Computed values

Calculations on a Na_Sr center in strontiofluorite (strontium fluoride) (site fraction 1/8) with SevenNet-l3i5 (machine-learned potential) yield a substitution energy of 6.80 eV.

With DFT (PBEsol), we obtain for a Se_S center in zirconium carbosulfide MAX phase (site fraction 1/8) a substitution energy of 0.81 eV.

With DFT-LDA, we obtain for an O_N center (next to 1 B) in ordered Ga0.5Al0.5BN2 in P3m1 (site fraction 1/16) a substitution energy of -0.59 eV.

With PBE+D3(BJ), we obtain for an As_Se center (site 4 of 7) in ordered In0.875Ga0.125Te0.125Se0.875 in P3m1 (site fraction 1/28) a substitution energy of 1.57 eV.

Calculations on a Sb_Te center in ordered HgS0.5Te0.5 in R3m (site fraction 1/7) with DFT (PBEsol) yield a substitution energy of 0.76 eV.

With DFT (PBEsol), we obtain for a Sn_Zr center in CHf2N3Zr2 in R-3m (site fraction 1/8) a substitution energy of 6.33 eV.

Calculations on an Au_Cd center in ordered Cd0.5Zn0.5Se in R3m (site fraction 1/7) with DFT (PBE) yield a substitution energy of 1.94 eV.

Calculations on a N_O center (1-fold site) in ordered Zn2Sn0.5Si0.5O4 in F-43m (site fraction 1/32) with DFT (PBEsol) yield a substitution energy of 4.47 eV.

Calculations on Ge substituting for Si in LaPt3Si in Pmm2 (1 in 6) with DFT (PBEsol) (remark: doubtful: it relaxed to a cell whose proportions differ from the given one's by over 8%) yield a substitution energy of 0.80 eV.

With PET-OMat-S+D3(BJ) (machine-learned potential), we obtain for a Cr_Mo center in ordered W0.5Mo0.5Se2 in P-6m2 (site fraction 1/4) a substitution energy of 0.65 eV.

With r2SCAN+D3(BJ), we obtain for a Pb_Bi center in AgBiK2Sb2 in P-4m2 (site fraction 1/4) (remark: doubtful: it includes the strain energy of another functional's geometry) a substitution energy of -0.17 eV.

With SevenNet-l3i5 (machine-learned potential), we obtain for a Ge_As center in ordered GaP0.5As0.25Sb0.25 in Amm2 (site fraction 1/4) a substitution energy of 0.65 eV.

Calculations on a Ta_Sr center in Ga2H2Sr in P-3m1 (site fraction 1/8) with DFT (PBE) (remark: doubtful) yield a substitution energy of 4.66 eV.

Calculations on O substituting for N in Hf3ZnN in Cmcm (1 in 6) with DFT (PBE) yield a substitution energy of -1.30 eV.

With DFT-LDA, we obtain for a Sb_Bi center (site 1 of 3) in Bi3N8V3 in Pm (site fraction 1/6) a substitution energy of -0.33 eV.

With DFT (PBEsol), we obtain for Ni substituting for Rh (4-fold site) in MgRh6As4 in P-6m2 (1 in 18) a substitution energy of 0.40 eV.

Calculations on S substituting for Se (site 2 of 2) in AlSe in P-6m2 (1 in 16) with r2SCAN+D3(BJ) yield a substitution energy of -0.43 eV.

With MACE-MPA-0 (machine-learned potential), we obtain for a Zr_Ta center in ordered Ta0.5Nb0.5Co3 in Fm-3m (site fraction 1/4) a substitution energy of 0.47 eV.

Calculations on a Sb_Sn center in S2Se2SnTi in P2/m (site fraction 1/4) with PBE+D3(BJ) yield a substitution energy of 0.37 eV.

With DFT (PBE), we obtain for a Ga_Si center (next to 4 Si) in ordered Si0.5Ge0.5 in P-6m2 (site fraction 1/36) (remark: doubtful) a substitution energy of 0.03 eV.

Calculations on a Cd_Na center in N-phase sodium niobate (site fraction 1/8) with DFT (PBEsol) (remark: doubtful: it includes the strain energy of another functional's geometry) yield a substitution energy of 2.38 eV.

With PET-OMat-S (machine-learned potential), we obtain for a Zn_In center (next to 3 As and 1 Sb) in AsGaIn2Sb2 in P3m1 (site fraction 1/8) a substitution energy of 0.26 eV.

With DFT (PBE), we obtain for an Al_Hg center in ordered Cd0.5Hg0.5Te in R3m (site fraction 1/7) (remark: doubtful) a substitution energy of -0.32 eV.

With PBE+D3(BJ), we obtain for a Si_N center (site 1 of 4) in ordered Ga0.5Al2.5N2As in P3m1 (site fraction 1/16) (remark: doubtful: it includes the strain energy of another functional's geometry) a substitution energy of 4.14 eV.

With r2SCAN meta-GGA, we obtain for a Se_P center (site 5 of 6) in AsGa3In4P6 in Cm (site fraction 1/12) (remark: doubtful) a substitution energy of 0.46 eV.

With DFT (PBEsol), we obtain for a Ge_Sb center in ordered In0.5Al0.5As0.5Sb0.5 in P3m1 (site fraction 1/9) (remark: doubtful: it includes the strain energy of another functional's geometry) a substitution energy of 0.15 eV.

With DFT-LDA, we obtain for Ge substituting for Sb (site 5 of 6) in InGaSb2 in P3m1 (1 in 18) (remark: doubtful) a substitution energy of 0.42 eV.

Calculations on a Se_Br center in AsBr2RbSn2 in P-6m2 (site fraction 1/8) with PET-OMat-S (machine-learned potential) yield a substitution energy of 0.96 eV.

Calculations on a Hg_Ga center (site 1 of 2) in ordered In0.5Ga0.5As in Amm2 (site fraction 1/8) with PBE+D3 (remark: doubtful: it includes the strain energy of another functional's geometry) yield a substitution energy of 1.26 eV.

With MACE-MPA-0 (machine-learned potential), we obtain for Nb substituting for Ti in HfZr2TiSi4 in Pm (1 in 4) a substitution energy of 0.23 eV.

With PET-OMat-S+D3(BJ) (machine-learned potential), we obtain for a Bi_Hf center (site 4 of 5) in ordered HfS1.2Se0.8 in P3m1 (site fraction 1/15) a substitution energy of 4.69 eV.

Calculations on an I_Te center (next to 3 Ga) in ordered In0.5Ga0.5Se0.5Te0.5 in P3m1 (site fraction 1/8) with MACE-MPA-0+D3(BJ) (machine-learned potential) yield a substitution energy of -0.48 eV.